Simulation summary

1. Zn2Pt2Cs in I4/mmm: r2SCAN+rVV10 ΔH_f -0.2 eV per atom
2. BaAgAs in P63/mmc: DFT (r2SCAN) ΔH_f -0.9 eV per atom
3. CoCeSi in P4/nmm: DFT (PBE) ΔH_f -0.7 eV per atom
4. Al12Os in Im-3: DFT (r2SCAN) ΔH_f -0.2 eV per atom
5. C15 Laves phase Pd2Ba in Fd-3m: r2SCAN+rVV10 ΔH_f -0.7 eV per atom
6. Pt2Ag2O3 in I4_1/amd: DFT (r2SCAN) ΔH_f -0.3 eV per atom
7. CeLi2P2 in P-3m1: DFT (r2SCAN) ΔH_f -1.1 eV per atom
8. Na5IO6 in C2/m: r2SCAN+rVV10 ΔH_f -1.5 eV per atom
9. LiLaS2 in R-3m: r2SCAN+rVV10 ΔH_f -2.0 eV per atom
10. Ag5CuPd2 in P4/mmm: DFT (r2SCAN) ΔH_f 0.0 eV per atom
11. SrNb2O11P2 in Cm: DFT (r2SCAN) ΔH_f -2.8 eV per atom
12. Er8Li2H8S9 in R-3m: DFT (PBEsol) ΔH_f -1.6 eV per atom